According to r2SCAN+rVV10, a neutral vacancy on the La sublattice (v$_\text{La}$) in La$_3$VAlS$_7$ [P6$_3$] (supercell of 24 atoms) (remark: not the ground state) has a net spin magnetic moment per cell of 3 μ_B and a max. atomic spin moment m$_s$ of 1.576 μ_B.
According to DFT (r2SCAN), a neutral Rb vacancy in Rb2NaP [P63/mmc] (32-atom cell) has a net spin magnetic moment per cell of 1 μ_B and a max. atomic spin moment m$_s$ of 0.144 μ_B.
According to r2SCAN+D3(BJ), a neutral vacancy on the Ca sublattice (VCa) in CaMgF$_4$ [C2/c] (supercell of 24 atoms) has a net spin magnetic moment per cell of 0.000 μ_B and a max. atomic spin moment m$_s$ of 0.488 μ_B.
At the r2SCAN+D3(BJ) level, substitutional P on the S site (PS) in AgHS [Aem2] (1/8 substitution) (remark: doubtful: it relaxed to a cell whose proportions differ from the given one's by over 8%) shows a net spin magnetic moment per cell of 0.111 μ_B and a max. atomic spin moment m$_s$ of 0.029 μ_B.
At the DFT (r2SCAN) level, substitutional Zr on the U site (ZrU) in UWB$_4$ [Cmmm] (1/4 substitution) (remark: doubtful) shows a net spin magnetic moment per cell of 5.18 μ_B.
According to vdW-DF2, N substituting for O (next to 3 Al and 1 Mg) in Mg2GaAl3O8 [R3m] (1 in 32) has a net spin magnetic moment per cell of 0.999 μ_B and a max. atomic spin moment m$_s$ of 0.464 μ_B.
At the SCAN+rVV10 level, substitutional Ta on the W site (TaW) (site 1 of 2) in Ca$_3$WO$_6$ (tricalcium tungstate) [R-3] (1/4 substitution) shows a net spin magnetic moment per cell of 1 μ_B and a max. atomic spin moment m$_s$ of 0.089 μ_B.
According to WC, S substituting for P in CuAl3P2Se2 [P-4m2] (1 in 8) (remark: doubtful) has a net spin magnetic moment per cell of 0.323 μ_B and a max. atomic spin moment m$_s$ of 0.029 μ_B.
At the DFT (r2SCAN) level, a neutral Cd vacancy (site 1 of 6) in Cd3ZnS4 [P3m1] (48-atom cell) (remark: doubtful: the moment doesn't fit the electron count, so bands are partly filled on this k-mesh) shows a net spin magnetic moment per cell of 0.749 μ_B and a max. atomic spin moment m$_s$ of 0.148 μ_B.
At the DFT (LDA) level, Se substituting for Br (6-fold site) in CsLi2BaBr5 [P4/mmm] (1 in 20) shows a net spin magnetic moment per cell of 1.004 μ_B and a max. atomic spin moment m$_s$ of 0.469 μ_B.
At the TM level, Al substituting for Fe in PdFeCl4 [I-4] (1 in 4) shows a net spin magnetic moment per cell of 11 μ_B and a max. atomic spin moment m$_s$ of 3.503 μ_B.
At the B3LYP level, a neutral vacancy on the S sublattice (VS) (site 1 of 4) in pseudo-hollandite TlCr$_5$S$_8$ (supercell of 28 atoms) (remark: not the ground state) shows a net spin magnetic moment per cell of 32 μ_B and a max. atomic spin moment m$_s$ of 3.283 μ_B.